Simulation summary

At the PBE+rVV10L level, AlB2-type yttrium diboride shows a lowest optical phonon at the zone centre (negative if imaginary) of 350.7 cm⁻¹. At the PET-OMAD-S (machine-learned potential) level, orthorhombic Cl2 K5 P1 S4 [Amm2, No. 38] shows a lowest optical phonon at the zone centre (negative if imaginary) of 44.72 cm⁻¹.